Task: estimate the r²SCAN result for Y3Ni2Ge3 [Cmcm, #63].
Answer: ρ × λ 30.1 10⁻¹⁶ Ω m², (ρλ)_min (best transport axis) 21.9 10⁻¹⁶ Ω m², ρλ along the worst axis 44.4 10⁻¹⁶ Ω m² and spin polarization of the current (negative for minority spin) 0.00 %

Task: estimate the r²SCAN result for hexagonal NiSb.
Answer: ρ × λ 10.1 10⁻¹⁶ Ω m², (ρλ)_min (best transport axis) 9.9 10⁻¹⁶ Ω m², ρλ along the worst axis 10.4 10⁻¹⁶ Ω m² and spin polarization of the current (negative for minority spin) 0.00 %

Task: estimate the r²SCAN result for Hf2MoSi2 [P4/mbm, #127].
Answer: ρ × λ 32.5 10⁻¹⁶ Ω m², (ρλ)_min (best transport axis) 32.5 10⁻¹⁶ Ω m², ρλ along the worst axis 32.6 10⁻¹⁶ Ω m² and spin polarization of the current (negative for minority spin) 0.00 %

Task: estimate the r²SCAN result for Y2Zr2N3 [C2/m, #12].
Answer: ρ × λ 26.1 10⁻¹⁶ Ω m², (ρλ)_min (best transport axis) 21.9 10⁻¹⁶ Ω m², ρλ along the worst axis 32.5 10⁻¹⁶ Ω m² and spin polarization of the current (negative for minority spin) 0.00 %

Task: estimate the r²SCAN result for Pa2SnSb3 [P-4m2, #115].
Answer: ρ × λ 22.2 10⁻¹⁶ Ω m², (ρλ)_min (best transport axis) 16.5 10⁻¹⁶ Ω m², ρλ along the worst axis 70.9 10⁻¹⁶ Ω m² and spin polarization of the current (negative for minority spin) 0.00 %

Q: What does r²SCAN give for Y3In [P63/mmc, #194]?
A: The ρ × λ is 28.9 10⁻¹⁶ Ω m², the (ρλ)_min (best transport axis) is 26.4 10⁻¹⁶ Ω m², the ρλ along the worst axis is 30.2 10⁻¹⁶ Ω m² and the spin polarization of the current (negative for minority spin) is 40 %.

Q: What does r2SCAN+rVV10 give for Sm2BiO2 [I4/mmm]?
A: The ρ × λ is 27.1 10⁻¹⁶ Ω m², the (ρλ)_min (best transport axis) is 18.1 10⁻¹⁶ Ω m² and the spin polarization of the current (negative for minority spin) is 0.00 %.

Task: estimate the r²SCAN result for anti-CdI2-type Ti2O.
Answer: ρ × λ 16.3 10⁻¹⁶ Ω m², (ρλ)_min (best transport axis) 11.3 10⁻¹⁶ Ω m², ρλ along the worst axis 20.9 10⁻¹⁶ Ω m² and spin polarization of the current (negative for minority spin) 0.00 %

Task: estimate the r²SCAN result for LaIrSi3 [I4mm].
Answer: ρ × λ 19.2 10⁻¹⁶ Ω m², (ρλ)_min (best transport axis) 17.9 10⁻¹⁶ Ω m², ρλ along the worst axis 20.0 10⁻¹⁶ Ω m² and spin polarization of the current (negative for minority spin) 0.00 %

Q: What does r²SCAN give for LuZr2N3 [Immm, #71]?
A: The ρ × λ is 10.2 10⁻¹⁶ Ω m², the (ρλ)_min (best transport axis) is 9.2 10⁻¹⁶ Ω m², the ρλ along the worst axis is 12.5 10⁻¹⁶ Ω m² and the spin polarization of the current (negative for minority spin) is 0.00 %.

Task: estimate the r²SCAN result for HfCuSi2 [P4/nmm, #129].
Answer: ρ × λ 15.3 10⁻¹⁶ Ω m², (ρλ)_min (best transport axis) 13.4 10⁻¹⁶ Ω m², ρλ along the worst axis 21.2 10⁻¹⁶ Ω m² and spin polarization of the current (negative for minority spin) 0.00 %

Q: What does r²SCAN give for Ti3IrN [Cmcm, #63]?
A: The ρ × λ is 23.0 10⁻¹⁶ Ω m², the (ρλ)_min (best transport axis) is 17.3 10⁻¹⁶ Ω m², the ρλ along the worst axis is 41.3 10⁻¹⁶ Ω m² and the spin polarization of the current (negative for minority spin) is 0.00 %.

Task: estimate the r²SCAN result for Hf4SiC2 [Cmcm, #63].
Answer: ρ × λ 19.4 10⁻¹⁶ Ω m², (ρλ)_min (best transport axis) 13.2 10⁻¹⁶ Ω m², ρλ along the worst axis 29.5 10⁻¹⁶ Ω m² and spin polarization of the current (negative for minority spin) 0.00 %

Task: estimate the r²SCAN result for Y2AsS [R-3m].
Answer: ρ × λ 17.3 10⁻¹⁶ Ω m², (ρλ)_min (best transport axis) 15.7 10⁻¹⁶ Ω m², ρλ along the worst axis 18.3 10⁻¹⁶ Ω m² and spin polarization of the current (negative for minority spin) 0.00 %